First-principles data

| Crystal | Case | Theory | Remark | Result |
|---|---|---|---|---|
| (101) surface of α-cristobalite SiO2 with 4.9 Q³ silanols/nm² | band of the Si-O stretch of OH bonded to Si (mixed with the bend of OH bonded to Si; motion of the slab's own bonds; 5 modes per cell) at the reacting site before the step O-H* + Ru(EtCp)(dmpd) → O-Ru(dmpd)* + EtCpH (dmpd = 2,4-dimethylpentadienyl), 1.6 nm² surface cell | DFT (PBEsol) | not checked against measurements; rough, from few k-points | IR band intensity per simulation cell (sum over both field directions parallel to the surface) 610 km/mol |
| hydroxylated α-Al2O3(0001), with 15.3 bridging OH per nm² | band of the rock of CH3 bonded to N (mixed with the antisymmetric deformation of CH3 bonded to N; the highest in wavenumber of 3 such; one mode per cell) at the reacting site before the step O-H* + O-SiMe2(NMe2)* → (O)2SiMe2* + HNMe2 (earlier: SiMe2(NMe2)2 binds at O-H and loses NMe2 as HNMe2), 1.4 nm² cell | rev-vdW-DF2 | not checked against measurements | integrated IR absorption intensity per cell, polarised along the surface normal 4.4 km/mol |
| amorphous HfO2 slab bearing 6.7 OH per square nanometer of surface | band of the O-H stretch of hydrogen-bonded OH bonded to two Hf (the higher in wavenumber of 2 such; one mode per cell) at the reacting site after the step O-H* + MoO2Cl2 → O-MoO2Cl* + HCl, 1.2 nm² surface cell | rev-vdW-DF2 | not checked against measurements; one small patch, and a learned potential made the glass; the product may have lower forms | integrated IR absorption intensity per cell, polarised along the surface normal 44 km/mol |
| amorphous Si3N4 with 4.3 NH2/nm² and 4.3 NH/nm² | band of the antisymmetric N-H stretch of weakly hydrogen-bonded NH2 bonded to Si (one mode per cell) at the reacting site after the step N-H* + SiMe3(NMe2) → N-SiMe3* + HNMe2, 1.2 nm² surface cell | rev-vdW-DF2 | not checked against measurements; one small patch, and a learned potential made the glass; the product may have lower forms | integrated IR absorption intensity per cell, polarised along the surface normal 0.9 km/mol |
| amorphous InGaZnO4 slab bearing 6.9 OH per square nanometer of surface | band of the W-O stretch of OH bonded to Ga and W (mixed with the bend of OH bonded to Ga and In; one mode per cell) at the reacting site before the step O-H* + O-WF5* → (O)2WF4* + HF (earlier: WF6 binds at O-H and loses F as HF), 1.2 nm² surface cell | r2SCAN+rVV10 | not checked against measurements; one small patch, and a learned potential made the glass | integrated IR absorption intensity per cell, polarised along the surface normal 6.1 km/mol |
| adsorbate-free Mo(110) | band of the symmetric N-H stretch of NH2 bonded to two Mo (one mode per cell) at the reacting site before the step NH2* → NH* + H* (earlier: NH2 is adsorbed alone), 1.1 nm² surface cell | rev-vdW-DF2 | not checked against measurements | integrated IR absorption intensity per cell, polarised along the surface normal 1.0 km/mol |
| clean Ge(001)-2×1 | band of the antisymmetric Ge-H stretch of GeH3 bonded to Ge (2 modes per cell) at the reacting site after the step GeH4(g) → GeH3* + H* (at the two atoms of one dimer (bare Ge and bare Ge)), 2.6 nm² cell | DFT (PBEsol) | not checked against measurements; the product may have lower forms; rough, from few k-points | IR band intensity per simulation cell (sum over both field directions parallel to the surface) 250 km/mol |
| p(2×2) buckled-dimer reconstruction of clean Si(100) | band of the C-C stretch of CH bonded to two C and Hf (mixed with the rock of CH3 bonded to N; the lower in wavenumber of 2 such; one mode per cell) at the reacting site after the step HfCp(NMe2)3 → Hf(C5H5)(NMe2)2* + NMe2*, 1.2 nm² surface cell | rev-vdW-DF2 | not checked against measurements; the product may have lower forms | integrated IR absorption intensity per cell, polarised along the surface normal 0.0 km/mol |
| AlN(10-10), with one NH2 on each top Al and one H on each top N | band of the wag of NH2 bonded to Al and Hf (mixed with the bend of NH bonded to three Al; one mode per cell) at the reacting site after the step N-H* + N-Hf(NH2)3* → (N)2Hf(NH2)2* + NH3 (earlier: HfCl4 binds at N-H and loses Cl as HCl, then NH3 replaces the grafted group's Cl with NH2, releasing HCl (three times)), 0.9 nm² cell | r2SCAN+rVV10 | not checked against measurements; the product may have lower forms | integrated IR absorption intensity per cell, polarised along the surface normal 10 km/mol |
| bare W(110) | band of the skeletal bend at Si bonded to three C and three W (mixed with the W-C stretch of CH3 bonded to Si and W; symmetric W-Si stretch of Si bonded to three C and three W; one mode per cell) at the reacting site after the step SiMe3(NMe2) → SiMe3* + NMe2*, 1.1 nm² cell | rev-vdW-DF2 | not checked against measurements; the product may have lower forms | integrated IR absorption intensity per cell, polarised along the surface normal 4.6 km/mol |
| adsorbate-free Ir(111) | band of the symmetric Si-C stretch of CH3 bonded to Si (one mode per cell) at the reacting site before the step Cl* + SiMe3* → SiMe3Cl (earlier: SiMe3Cl dissociates at its bond to Cl), 1.0 nm² surface cell | r2SCAN+rVV10 | not checked against measurements | integrated IR absorption intensity per cell, polarised along the surface normal 9.3 km/mol |
| adsorbate-free Ru(0001) | band of the in-plane vibration of H bonded to three Ru (the higher in wavenumber of 2 such; one mode per cell) at the reacting site before the step NMe2* + H* → HNMe2 (earlier: HNMe2 dissociates at a bond to H), 1.0 nm² surface cell | rev-vdW-DF2 | not checked against measurements | integrated IR absorption intensity per cell, polarised along the surface normal 0.2 km/mol |
| hydroxylated m-ZrO2(001) with 7.5 bridging OH/nm² | band of the rock of CH3 bonded to Si (mixed with the antisymmetric Si-C stretch of CH3 bonded to Si; bend of OH bonded to two Zr; the 3rd highest in wavenumber of 3 such; 2 modes per cell) at the reacting site after the step O-H* + SiMe3(NMe2) → O-SiMe3* + HNMe2, 1.1 nm² surface cell | rev-vdW-DF2 | not checked against measurements; the product may have lower forms | integrated IR absorption intensity per cell, polarised along the surface normal 11 km/mol |